formula	symmetry	functional	remark	E_form [eV atom⁻¹]
MgPb4Se5	Immm	PET-MAD-S 1.6 (machine-learned potential)	-	-0.81
orthorhombic HgCaSrP₂	Cmc2₁	r2SCAN+D3(BJ)	doubtful: it includes the strain energy of another functional's geometry	-1.05
orthorhombic InSr₂Si	Amm2	PET-OMAD-S (machine-learned potential)	-	-0.45
tetragonal B₇PSb₆	I4̄m2	SevenNet-0 (machine-learned potential)	-	0.29
SrRuIrSe6	P312	r2SCAN	-	-0.56
orthorhombic VBaN₃	Cmcm	LAK	doubtful: it includes the strain energy of another functional's geometry	-1.00
cubic TaNaF₆	Fm3̄m	PBEsol	-	-3.23
LaCuAgGe2	I-4m2	PBEsol	-	-0.53
LaAg3Ga	I4mm	optB88-vdW	doubtful: it includes the strain energy of another functional's geometry	-0.25
trigonal Mg₃Hg₃S₅Te	P3m1	SCAN+rVV10	-	-0.90
monoclinic MgGeP₂O₈	C2/m	r2SCAN+rVV10	-	-2.44
HgZn4S4Te	R3m	HSE06	doubtful: it includes the strain energy of another functional's geometry	-0.67
Zr2NbRh	P4/mmm	r2SCAN-L	-	-0.38
tetragonal PdPtTi₂	P4/mmm	MS-PBEl	-	-0.81
rhombohedral Cd₅Mg₂Se₇	R3m	r2SCAN	-	-0.96
trigonal ordered LaAgSi₀.₅Sn₀.₅	P3m1	HSE06	doubtful: it includes the strain energy of another functional's geometry	-0.66